[LAK with a full core hole on r2SCAN geometries] amorphous Ga2O3, O atom (of those within 4 Å) whose 1s level changes most at an O vacancy (charge 0) (remark: such values missed their lab check; a learned potential made the glass; some sites include a lasting rearrangement of the glass): shift of the centroid of the O K-edge absorption (relative to the same atom without the defect, mean over 17 sites) = -0.11 eV, shift of the centroid of the O K-edge absorption (relative to the same atom without the defect, lowest of 17 sites) = -0.48 eV, shift of the centroid of the O K-edge absorption (relative to the same atom without the defect, highest of 17 sites) = 0.28 eV, scatter (1σ) of the shift of the centroid of the O K-edge absorption (over 17 sites) = 0.21 eV, shift of the centroid of the O K-edge absorption (relative to the same atom without the defect, mean over the 12 sites where it's bonded to 3 Ga) = -0.07 eV, shift of the centroid of the O K-edge absorption (relative to the same atom without the defect, mean over the 3 sites where it's bonded to 4 Ga) = -0.10 eV
[r2SCAN with a full core hole] amorphous InGaZnO4 with a low mass density of 5.53 g cm⁻³, hydroxyl's O at interstitial H (charge +1) (remark: such values missed their lab check; a learned potential made the glass; some sites aren't minima in HSE06; some sites include a lasting rearrangement of the glass): shift of the centroid of the O K-edge absorption (relative to the same atom without the defect, mean over 16 sites) = 0.88 eV, shift of the centroid of the O K-edge absorption (relative to the same atom without the defect, lowest of 16 sites) = 0.55 eV, shift of the centroid of the O K-edge absorption (relative to the same atom without the defect, highest of 16 sites) = 1.31 eV, scatter (1σ) of the shift of the centroid of the O K-edge absorption (over 16 sites) = 0.24 eV